In on Ga's site next to Mn on Ga's site in wurtzite GaN [P63mc] (charge +2, spin 1, about C1 symmetry, nucleus: Ga with 4 N at 1.92 to 2.05 Å, 3.21 Å from the atom with the most spin) was studied in DD-PBE0 on HSE06 geometries (remark: the isotropic part lacks core polarization), where its A_iso(⁶⁹Ga) equals 23.9 MHz and its ⁶⁹Ga anisotropic hyperfine parameter b (A∥ = a + 2b) equals 2.02 MHz.